Computed values

r²SCAN+rVV10 run on hydroxyl-covered m-HfO2(-111) with terminal OH at 2.3/nm², bridging OH at 2.3/nm² and H2O at 2.3/nm², surface O atom (bonded to Hf, and to Ta of the adsorbate; accepting an H bond from O; 0.3 Å below the adsorbate-free surface's top heavy atom) beside the adsorbed product of the step O-H* + Ta(NMe2)5 → O-Ta(NMe2)4* + HNMe2, coverage = 0.76/nm2 (remark: the product may have lower forms) finished: O-Hf bond distance = 2.11 Å, r(O_surf–Ta_ads) = 1.90 Å, r(H···A) as hydrogen-bond acceptor from O–H = 1.56 Å